{"formula": "Ni2Si (dinickel silicide)", "sg": "#62", "case": "vanadium atom occupying a Si lattice site", "xc": "r²SCAN", "partial charge on vanadium from Bader analysis [e]": 1.13, "atomic magnetic moment of vanadium [Bohr magnetons]": 0, "relaxation volume [Å³]": 2.0, "shortest vanadium-nickel distance [Å]": 2.34, "shortest vanadium-silicon distance [Å]": 2.93}